{"formula": "a-HfO₂ (6.7 OH/nm²)", "case": "reaction [C4H9S]* + LaCp3 → C5H5* + [C4H9S]La(C5H5)2* (LaCp3 = tris(cyclopentadienyl)lanthanum) at a full inhibitor layer of butanethiol (bound by BuSH + OH* → C4H9S* + H2O; 3.3 per nm²), supercell area 1.19 nm², p_gas = 10 Pa", "xc": "transition-state theory on optB88-vdW//r²SCAN+rVV10", "remark": "not checked against measurements; an unconfirmed saddle; one patch of a glass that a learned potential made; with estimated vibrations", "E_a(from adsorbed state, 250 °C) in the Arrhenius rate law [eV]": 1.23, "log10 of the rate constant from the adsorbed state in s⁻¹ at 250 °C": 1.2, "log10 of the gross forward rate per site in s⁻¹ at 250 °C, not corrected for the reverse reaction": -0.7}